Task: estimate the HSE06-D3(BJ)//r2SCAN+rVV10 result for the reaction GaH(g) → GaH* (adsorption of a growth species) on H-covered AlN(000-1) (H on three top atoms in four, 1.00 nm² cell) (remark: its k-points omit Γ, so the gap may be too wide).
Answer: calculated gap of the thin slab with its surface states (before adsorption) 4.05 eV, highest occupied level of the slab (before adsorption, relative to vacuum) -4.80 eV, lowest unoccupied level of the slab (before adsorption, relative to vacuum) -0.75 eV, calculated gap of the thin slab with its surface states (with the molecule adsorbed) 2.71 eV, highest occupied level of the slab (with the molecule adsorbed, relative to vacuum) -4.74 eV and lowest unoccupied level of the slab (with the molecule adsorbed, relative to vacuum) -2.02 eV

Task: estimate the r²SCAN result for Ta diffusion along the Σ5 (310)[001] symmetric tilt grain boundary in fcc Cu (remark: this method missed its lab check).
Answer: Arrhenius activation energy for diffusion along [001], including any point-defect formation term 1.85 eV, Arrhenius activation energy for diffusion along [1-30], including any point-defect formation term 2.15 eV, activation energy difference relative to bulk diffusion, along the easiest direction -0.03 eV and Qgb − Qv + E_seg (minimum over directions, E_seg < 0 for segregation) -1.13 eV

Q: What does ωB97M-V/C-PCM//B3LYP-D4 give for the reaction H2O + GeF(SiH3)3 → GeF(OH)(SiH3)2 + SiH4 in aqueous solution (in pure water, 1 M undissociated molecules, continuum solvation only) (remark: checked against only a few measurements)?
A: The free-energy change ΔG from reactants to products at 25 °C is -26.7 kJ/mol.

Q: What does transition-state theory on HSE06-D3(BJ)//r2SCAN+rVV10 give for the reaction MoO2Br* + H2 → MoHOBr(OH)* on amorphous Si3N4 surface with 4.3 NH2 and 4.3 NH groups per nm² after MoO2Br2 reacts with N-H* to form N-MoO2Br* and release HBr (cell footprint 1.16 nm², gas pressure set to 10 Pa) (remark: not checked against measurements; a lower path may exist; its edge-sharing tetrahedra may be unusually reactive; one patch of a glass that a learned potential made; the precursor's own reaction is doubtful; the slab has a lower form; with estimated vibrations)?
A: The log10 of the first-order rate constant for reaction of the adsorbed species, in s⁻¹, at 250 °C is -10.3.

Q: What does r2SCAN+rVV10 give for the reaction SiH2Cl2(g) → SiH2Cl* + Cl* (dissociative adsorption) at the two atoms of one dimer (bare Si and bare Si) on otherwise Br-covered Si(001) with a (2×1) reconstruction (surface supercell of 2.36 nm²)?
A: The d(Si–Si) at the TS (bond formed) is 2.76 Å, the transition-state interatomic distance of the Cl–Si bond made in the reaction is 2.21 Å, the d(Si–Cl) at the TS (bond cleaved) is 2.33 Å and the lower bound on the TS imaginary frequency is 96 cm-1.

Task: estimate the harmonic transition-state theory on r2SCAN+rVV10//rev-vdW-DF2 result for HCOOH* + O* → HCOO* + OH* on Mo(110) (remark: the same calculation in rev-vdW-DF2 missed its lab check on barriers).
Answer: log10 of the forward rate constant in s⁻¹ at 200 °C, per site at unit coverages 11.4, log10 of the forward rate constant in s⁻¹ at 300 °C, per site at unit coverages 11.6, log10 of the forward rate constant in s⁻¹ at 400 °C, per site at unit coverages 11.8 and log10 of the reverse rate coefficient in s⁻¹ per surface site at 300 °C, for unit coverages of the reacting species 10.9

Task: estimate the HSE06 on r2SCAN geometries result for a Ga atom (bonded to 4 O; 3.98 Å from the defect) at interstitial H (charge -1; as a hydroxyl; nearest metals Zn at 2.4 Å, Zn at 2.4 Å, Ga at 2.7 Å, In at 3.0 Å and Zn at 3.4 Å) in a-InGaZnO4 at a low density of 5.24 g/cm³ (remark: such values missed their lab check; a learned potential made the glass; metals trap two of the electrons, and in HSE06 such forms are almost never as stable as charge +1; includes a lasting rearrangement of the glass).
Answer: C_Q(⁷¹Ga) -17.4 MHz

Task: estimate the r2SCAN-D4//ωB97X-D3(BJ) result for the gas-phase dissociative ionization e⁻ + BCl(OMe) → B(OMe)⁺ + Cl + 2 e⁻ (remark: not checked against measurements).
Answer: thermochemical threshold Eth(0 K) 12.22 eV

Task: estimate the transition-state theory with Eckart tunneling on CCSD(T)//ωB97X-D3(BJ) result for the homogeneous gas reaction in which Ru(CO)4 oxidatively adds HCl to afford RuHCl(CO)4 (remark: the same calculation in ωB97M-V missed its lab check on rates; part of the path wasn't followed, so the barrier may be higher; overstated, as the saddle lies below the reactants; may be far slower at low pressure; its basis overbinds saddles with such heavy atoms, so the barrier is probably too low).
Answer: common logarithm of the high-pressure limiting rate coefficient in cm³ molecule⁻¹ s⁻¹ at 100 °C -12.0, common logarithm of the high-pressure limiting rate coefficient in cm³ molecule⁻¹ s⁻¹ at 200 °C -12.3, common logarithm of the high-pressure limiting rate coefficient in cm³ molecule⁻¹ s⁻¹ at 300 °C -12.4 and common logarithm of the high-pressure limiting rate coefficient in cm³ molecule⁻¹ s⁻¹ at 400 °C -12.5

Task: estimate the DD-PBE0 on HSE06 geometries result for F_O–F_O in α-quartz silicon dioxide (charge +1, spin 1/2, about C1 symmetry, nucleus: Si with 3 O at 1.59 to 1.60 Å, with the most spin) (remark: this charge is never the stable one).
Answer: N↑ − N↓ in the atom's Voronoi cell 0.416 electrons

Task: estimate the harmonic transition-state theory on rev-vdW-DF2 result for HI* + O* → OH* + I* on an Al-terminated Al3Ta(110) slab (remark: this method missed its lab check on barriers; the path may rise further; only an estimate, as no saddle converged).
Answer: log10 of the forward rate constant in s⁻¹ at 200 °C, per site at unit coverages 13.0, log10 of the forward rate constant in s⁻¹ at 300 °C, per site at unit coverages 13.1, log10 of the forward rate constant in s⁻¹ at 400 °C, per site at unit coverages 13.1 and log10 of the reverse rate coefficient in s⁻¹ per surface site at 300 °C, for unit coverages of the reacting species 2.8

Task: estimate the r²SCAN result for an O atom (bonded to 3 In and 1 Zn; 3.30 Å from the defect) at interstitial H (charge +1; as a hydroxyl; nearest metals In at 2.6 Å, In at 2.7 Å, In at 2.8 Å, Ga at 2.8 Å and In at 2.9 Å) in In-Ga-Zn oxide (amorphous, 3:1:2 metal atomic ratio) (remark: such values missed their lab check; a learned potential made the glass).
Answer: ¹⁷O quadrupolar coupling constant C_Q -1.05 MHz and quadrupole asymmetry parameter η 0.43

Task: estimate the one-shot HSE06 on r2SCAN+rVV10 orbitals and geometries result for a Pca2_1 HfO2 (001) slab in vacuum (6 cation layers) (polar c axis, 26 Å² surface cell with 1 H2O adsorbed per face and 1 H⁺ moved from the P+ face to the P− face) (remark: not checked against measurements).
Answer: surface energy σ (mean of both faces, relative to the crystal and free H2O at 0 K) 0.7 J m⁻², relative energy (references: bulk monoclinic P21/c and free H2O, 0 K) 272.0 meV per cation and E(parent bulk) − E(monoclinic P21/c bulk) 71.9 meV per cation

Q: What does harmonic transition-state theory on r2SCAN+rVV10//rev-vdW-DF2 give for the reaction Ti(N(CH3)2)2Cl2* → Ti(N(CH3)2)Cl2* + N(CH3)2* on Si-terminated C54-TiSi2(111) precovered with 17.6 Si per nm² (A = 1.36 nm²) (remark: the same calculation in rev-vdW-DF2 missed its lab check on clean surfaces' barriers; the layer has a lower arrangement that the search missed; the saddle has no imaginary mode on a rigid slab; counts from the reactant's rearranged layer; the search may have missed a lower arrangement of the layer; DFT didn't follow the whole path)?
A: The log10 of the fraction of gas-phase collisions with the surface that lead to reaction at 300 °C is -1.2.

Task: estimate the r2SCAN+rVV10 result for anatase TiO2 with 1 Bi for Ti and 1 Ta for Ti in 8 formula units (lowest arrangement found, stress-free, space group P1, the ideal anatase cell's axes a ≤ b) (remark: not checked against measurements; includes local shifts around the defects).
Answer: average a-axis polar displacement of titanium atoms 0.008 Å, average polar displacement of Ti along b 0.017 Å and average c-axis polar displacement of titanium atoms 0.071 Å

Task: estimate the ωB97M-V/SMD//B3LYP-D4 result for the second intermediate in the aqueous cleavage of the Si-O bond of Si(OH)3-OB(OH)3⁻ (a cluster model of borosilicate glass) by water (helped by H3PO4) (3 further explicit waters, etchant at 1 mol/L, associative path; at this point: adduct).
Answer: Wiberg bond order between the central Si and the leaving O 0.36, net atomic charge of the silicon centre from intrinsic atomic orbitals 1.88 e and IAO-derived partial atomic charge on the O being displaced -0.72 e